Simulation summary

Compound & Symmetry & System & Method & Remark & Result \\
\hline
short-circuited TiN(111)/HfO$_{2}$(001)/TiN(111) capacitor with a polar Pca2_1 film and Ti-terminated electrodes & - & 8 cation planes thick, rock-salt TiN strained to fit the film, abrupt single-domain model, polarization counted from cubic fluorite, with 1/2 O removed and 1/2 F added for each outermost cation at its top interface, at the top electrode & spin-polarized r2SCAN+rVV10 on geometries relaxed without spin & the same calculation in r2SCAN+rVV10 missed its lab check; includes any change in the interface's bonding & change in the electron barrier on polarization switching (pointing away from the electrode minus toward it) 0.37 eV \\
VN & P-6m2 & interstitial Ge & r2SCAN & not checked against measurements; it pushes an atom of N off its site & solution energy (against bulk Ge) 12.10 eV \\
InGaZnO$_{4}$ in the amorphous state & - & O atom (bonded to 1 In, 1 Ga and 2 Zn; 2.86 Å from the defect) at an O vacancy with one H 2.3 Å away (charge +1; as H on metal; the missing O was bonded to 1 In, 1 Ga and 2 Zn; the metals nearest to the vacant site are Ga at 2.0 Å, Zn at 2.2 Å, Zn at 2.4 Å, In at 3.0 Å and Ga at 3.1 Å) & HSE06 on r2SCAN geometries & such values missed their lab check; a learned potential made the glass & quadrupole coupling C_Q of ¹⁷O 3.33 MHz \\
amorphous In-Ga oxide (In:Ga = 2:1) & - & O atom (bonded to 4 In; 2.97 Å from the defect) at an O vacancy (charge 0; the missing O was bonded to 4 In; nearest metals In at 1.8 Å, In at 2.1 Å, In at 2.3 Å, In at 2.7 Å and Ga at 3.7 Å) & LAK on r2SCAN geometries & such values missed their lab check; a learned potential made the glass & quadrupole coupling C_Q of ¹⁷O -3.58 MHz \\
TiAl$_{3}$ & I4/mmm & vacancy-mediated migration of Sb, Al-site species + V_Al pair, chemical-potential range cut off by elemental precipitation or spontaneous vacancies, stability against other compounds not imposed & r2SCAN & this method missed its lab check; an upper bound; diffusion in real samples may be far faster & activation energy of diffusion with equilibrium vacancies (Ti-rich) 2.65 eV; activation energy of diffusion with equilibrium vacancies (Al-rich) 3.23 eV \\
clean (111) surface of palladium & - & N atom (in H3N2; bonded to 2 H and N, and to Pd of the surface) of the adsorbed product of the step N2H4 → NHNH2* + H* (N2H4 dissociates at a bond to H), coverage 0.95 × 10¹⁴ cm⁻² & r2SCAN ΔSCF on r2SCAN+rVV10 geometries & the product may have lower forms & core-level N 1s binding energy (from the Fermi level, calibrated to one measured line) 400.23 eV \\
2D In$_{2}$S$_{3}$ monolayer of the α-In$_{2}$Se$_{3}$ structure type & - & at -2% biaxial strain, in a form with sixfold metals and the middle anion off-centre, on the polar form's lattice & r2SCAN+rVV10 & not checked against measurements & energy relative to the polar form -84.82 meV per 5-atom cell \\
hydroxylated monoclinic HfO$_{2}$($\bar{1}$11) with terminal and bridging OH densities of 2.3 and 2.3 nm⁻² respectively & - & band of the bend of OH bonded to two Hf (the higher in wavenumber of 2 such; one mode per cell) at the reacting site before the step O-H* + GaEt3 → O-GaEt2* + C2H6, simulation cell of 1.3 nm² & r2SCAN+rVV10 & not checked against measurements & infrared intensity (per cell, field normal to the surface) 0.4 km/mol \\
2H-WS$_{2}$ (space group P63/mmc) doped with 2.3×10²¹ cm⁻³ antimony occupying 6.25% of the sulfur sites & - & layered bulk, neutral dopants in a periodic supercell, undoped r2SCAN+rVV10 lattice parameters, without SOC & r2SCAN on r2SCAN+rVV10 geometries & not checked against measurements; its carriers are neither clearly free nor bound & magnetic moment per dopant 0.57 μB; magnetic moment on Sb 0.13 μB; magnetic moment on Sb's neighbors 0.16 μB \\
tungsten vacancy close to the a-HfO$_{2}$/ML-WS$_{2}$ interface & - & depth 3.1 Å in the WS$_{2}$ monolayer from interface 2, 6 S neighbours & HISS & one site in one model; the carrier is trapped on other atoms nearby; not converged with the cell's size; the same calculation in HSE06 missed its lab check & effective correlation energy U (charge +1) 0.25 eV; effective correlation energy U (charge 0) -0.15 eV; effective correlation energy U (charge -3) 0.58 eV \\
(111) face of bare silver & - & ordered monolayer of the carboxylic acid C7H6O2 (R-COOH → RCOO* + ½ H2, R = phenyl), grafting density 4.63 molecules/nm², 2 per simulation cell & BEEF-vdW on rev-vdW-DF2 geometries & not checked against measurements & reaction energy per molecule (from the uncoated surface and the gas, negative if favourable) -0.41 eV; work function of the uncoated surface 4.65 eV \\
AlCl3 adsorbate on the NiAl(110) slab with mixed Al–Ni termination and a pre-existing adlayer of 3.2 CH2CHCH2 units per nm² & - & lateral cell area: 0.94 nm² & optB88-vdW//rev-vdW-DF2 & the same calculation in rev-vdW-DF2 missed its lab check on clean surfaces & adsorption energy (negative if bound) -1.89 eV; change in adsorption energy from the clean surface (positive if weaker) -0.16 eV \\
zincblende BeO with 33.3% Zn cation substitution & - & no applied stress, one SQS realization with cell contents Be$_{32}$Zn$_{16}$O$_{48}$ & r2SCAN+rVV10 & - & mean Bader charge of Be 1.76 e; mean Bader charge of Zn 1.27 e; mean Bader charge of O -1.60 e \\
V_O–H complex near the interface of Al$_{2}$O$_{3}$ with In-terminated InAs(001) & - & 0.4 Å into the amorphous Al2O3 from interface 1, the upper cation-terminated (001) face of InAs against Al2O3 & HISS & one site in one model; the passivant doesn't stay bonded at the defect; includes a wider rearrangement of the stack; its depth differs with its charge; the same calculation in HSE06 missed its lab check & transition level above valence band of InAs (+3/+1) 0.28 eV \\
ferroelectric LiTaO$_{3}$ & R3c & Cu incorporated on the Li sublattice & DD-RSH-CAM & this method missed its lab check on levels & emission width at 300 K (electron capture at charge +2) 0.79 eV \\
amorphous multicomponent oxide with In, Ga and Zn cations in a mole ratio of 2:3:1 & - & O atom (bonded to 2 In and 2 Ga; 2.45 Å from the defect) at an O vacancy holding one H (charge -1; as H on metal; the missing O was bonded to 2 In and 2 Ga; nearest metals Ga at 1.8 Å, In at 2.4 Å, Ga at 2.5 Å, In at 3.1 Å and In at 3.3 Å) & HSE06 on r2SCAN geometries & such values missed their lab check; a learned potential made the glass; it may ionize in a larger cell; metals trap two of the electrons, and in HSE06 such forms are almost never as stable as charge +1 & quadrupole coupling C_Q of ¹⁷O 4.11 MHz \\
substitutional O on the site of a threefold N with three Ga neighbours, near an interface of SiO$_{2}$ on polar GaN & - & distance from interface 2 1.1 Å, within GaN, (000$\bar{1}$) N-face in contact with SiO$_{2}$ & r2SCAN & one site in one model; not checked against measurements & passivation reaction energy (negative if exothermic) exchanging atoms with O2 molecules and N2 molecules (Fermi level at mid-gap of GaN) -4.29 eV \\
GaN in the flat-layer P6_3/mmc-type hexagonal structure (planarity imposed), with Sr on 4.17% and Ge on 4.17% of cation sites & - & no applied stress, one SQS realization with cell contents Ga$_{44}$Sr$_{2}$Ge$_{2}$N$_{48}$ & r2SCAN+rVV10 & - & effective coordination number of N 3.5; mean bond length of N 1.948 Å \\
gaseous AlEt2Cl & - & name: chlorodiethylaluminium & binary-encounter-Bethe (BEB) theory on G0W0 levels//ωB97X-D3(BJ) & not checked against measurements & electron energy at the peak of the ionization cross section 68 eV \\
beta-Ga$_{2}$O$_{3}$ & C2/m & Na incorporated on the Ga sublattice, defect with net charge -2 on a six-coordinate (octahedral) Ga site & PBEsol (partly with r2SCAN force constants) + T-matrix & not checked against measurements; the defect's scattering is probably a little low; a charged defect's resonance can depend on the cell's size & lowest resonant phonon-scattering frequency (sharp or broad, from the scattering phase shifts) 5.1 THz \\
Al(N(CH$_{3}$)$_{2}$)2(EtCp) adsorbed on Al/Ru-terminated RuAl(110) & - & - & optB88-vdW//rev-vdW-DF2 & the same calculation in rev-vdW-DF2 missed its lab check on binding energies; an adsorbate's ring lies on the surface, and has nearly left its metal & harmonic free energy of adsorption at 10 Pa (200 °C) -2.22 eV; harmonic free energy of adsorption at 10 Pa (300 °C) -1.83 eV; harmonic free energy of adsorption at 10 Pa (400 °C) -1.45 eV \\
H at an interstitial site in amorphous In-Sb oxide (In:Sb = 5:1 at. ratio) & - & H bound to a pair of In atoms at distances of 1.85 and 1.88 Å, q = -1, no O closer to H than the one at 2.29 Å & r2SCAN & a learned potential made the glass; this method's wavenumbers just missed their lab check & highest harmonic wavenumber of H 1528 cm-1; Bader charge of H -0.43 e \\
gaseous IrMe(CO)4 & - & name: tetracarbonyl(methyl)iridium & G0W0@ωB97X-D3(BJ)//ωB97X-D3(BJ) & not checked against measurements & binding energy of occupied level 13 (counted from the highest, with levels of like energy grouped) 35.1 eV \\
α-cristobalite SiO2(101) with 4.9 single silanols per nm² & - & band of the bend of OH bonded to Hf and Zr (one mode per cell) at the reacting site after the step Zr-O-H* + Hf(NMe2)4 → Zr-O-Hf(NMe2)3* + HNMe2 (earlier: ZrCl4 binds at O-H and loses Cl as HCl, then H2O replaces the grafted group's Cl with OH, releasing HCl (three times)), 1.6 nm² cell & rev-vdW-DF2 & not checked against measurements; the product may have lower forms & infrared intensity (per cell, field normal to the surface) 50 km/mol \\